Calculations on the Co(O<sub>2</sub>CH)⁺ + O<sub>2</sub>CH⁻ channel in the electron-impact ion-pair dissociation of gas-phase Co(O<sub>2</sub>CH)<sub>2</sub> with r2SCAN-D4//ωB97X-D3(BJ) (remark: not checked against measurements) yield a thermochemical onset at 0 K of 9.02 eV.

Calculations on the gas-phase dissociative ionization e⁻ + GaPhCl2 → GaCl2⁺ + Ph + 2 e⁻ with ωB97M-V//ωB97X-D3(BJ) (remark: not checked against measurements) yield a thermochemical onset at 0 K of 11.80 eV.

Calculations on dissociative electron attachment to gas-phase SiH<sub>2</sub>(PH<sub>3</sub>) producing SiH<sub>2</sub>⁻ and PH<sub>3</sub> with B2GP-PLYP-D3(BJ)//ωB97X-D3(BJ) (remark: not checked against measurements) yield a thermochemical onset at 0 K of 0.00 eV.

With B2GP-PLYP-D3(BJ)//ωB97X-D3(BJ), we obtain for the gas-phase dissociative ionization e⁻ + Mo(NtBu)Br2 → MoBr2⁺ + NtBu + 2 e⁻ (remark: not checked against measurements) a thermochemical onset at 0 K of 13.63 eV.

With PBE0-D3(BJ)//ωB97X-D3(BJ), we obtain for the dissociative (e,2e) reaction of gas-phase GaBrI leading to neutral GaI and the Br⁺ ion (remark: not checked against measurements) a thermochemical onset at 0 K of 13.52 eV.

With r2SCAN-D4//ωB97X-D3(BJ), we obtain for the polar dissociation of an isolated SnCl<sub>2</sub>(C<sub>2</sub>H<sub>4</sub>) molecule to SnCl<sub>2</sub>⁻ and C<sub>2</sub>H<sub>4</sub>⁺ by electron impact (remark: not checked against measurements) a thermochemical onset at 0 K of 8.87 eV.

With B2GP-PLYP-D3(BJ)//ωB97X-D3(BJ), we obtain for the gas-phase dissociative ionization e⁻ + ZrCl3(OiPr) → ZrCl3 + OiPr⁺ (rearranged) + 2 e⁻ (remark: not checked against measurements) a thermochemical onset at 0 K of 10.85 eV.

With CCSD(T)//ωB97X-D3(BJ), we obtain for the gas-phase EI fragmentation YF<sub>2</sub> + e⁻ → [YF]⁺ + F + 2e⁻ (remark: not checked against measurements) a thermochemical onset at 0 K of 12.88 eV.

Calculations on the gas-phase dissociative ionization e⁻ + CHCl2I → CHClI + Cl⁺ + 2 e⁻ with CCSD(T)//ωB97X-D3(BJ) yield a thermochemical onset at 0 K of 16.01 eV.

With ωB97M-V//ωB97X-D3(BJ), we obtain for the gas-phase ion-pair formation e⁻ + Ni(CO)(PMe3) → Ni(CO)⁻ + PMe3⁺ + e⁻ (remark: not checked against measurements) a thermochemical onset at 0 K of 9.22 eV.

Calculations on the gas-phase dissociative electron attachment e⁻ + PbH → Pb⁻ + H with B2GP-PLYP-D3(BJ)//ωB97X-D3(BJ) (remark: not checked against measurements) yield a thermochemical onset at 0 K of 1.43 eV.

With B2GP-PLYP-D3(BJ)//ωB97X-D3(BJ), we obtain for the gas-phase dissociative ionization e⁻ + SiCpF → SiF + Cp⁺ + 2 e⁻ (remark: not checked against measurements) a thermochemical onset at 0 K of 11.49 eV.

With r2SCAN-D4//ωB97X-D3(BJ), we obtain for the gas-phase DEA reaction PdOF + e⁻ → PdO + F⁻ (remark: not checked against measurements) a thermochemical onset at 0 K of 0.95 eV.

Calculations on the dipolar dissociation (DD) channel e⁻ + Al(CF<sub>3</sub>)Cl → Cl⁻ + [Al(CF<sub>3</sub>)]⁺ + e⁻ (gas phase) with CCSD(T)//ωB97X-D3(BJ) (remark: not checked against measurements) yield a thermochemical onset at 0 K of 8.61 eV.

Calculations on the gas-phase reaction e + BH(OH)<sub>2</sub> → OH⁺ + BH(OH) + 2e with CCSD(T)//ωB97X-D3(BJ) (remark: not checked against measurements) yield a thermochemical onset at 0 K of 19.28 eV.

With B2GP-PLYP-D3(BJ)//ωB97X-D3(BJ), we obtain for the gas-phase dissociative ionization e⁻ + Ge(tBu)Cl3 → GeCl3 + tBu⁺ + 2 e⁻ (remark: not checked against measurements) a thermochemical onset at 0 K of 9.90 eV.